Calculated properties

[PBEsol ΔSCF on r2SCAN+rVV10 geometries] (101)-oriented α-cristobalite SiO2 with a single-silanol surface concentration of 4.9 × 10¹⁴ cm⁻², N atom (in C12H31MoN4; bonded to 2 C and Mo; N-C 1.45 to 1.46 Å, N-Mo 1.96 Å) of the adsorbed product of the step O-H* + Mo(NtBu)2(NMe2)2 → O-Mo(NtBu)(NHtBu)(NMe2)2*, coverage 0.61 per nm² (remark: its lab check passed, but had no case like this; the product may have lower forms): N 1s core ionization energy (relative to the vacuum level of the surface with no adsorbate, calibrated using one experimental peak) = 403.88 eV
[PBEsol ΔSCF on r2SCAN+rVV10 geometries] NH2- and NH-covered beta-phase Si3N4(0001) (6.0 and 6.0 per nm², respectively), surface N atom (bonded to 2 Si, and to Si of the adsorbate; 1.3 Å below the adsorbate-free surface's top heavy atom) beside the adsorbed product of the step N-H* + N-SiH(NMe2)2* → (N)2SiH(NMe2)* + HNMe2 (earlier: SiH(NMe2)3 binds at N-H and loses NMe2 as HNMe2), coverage 0.67 per nm² (remark: its lab check passed, but had no case like this; the product may have lower forms): N 1s core ionization energy (relative to the vacuum level of the surface with no adsorbate, calibrated using one experimental peak) = 400.91 eV, N 1s chemical shift referenced to the substrate's own N 1s line = 0.36 eV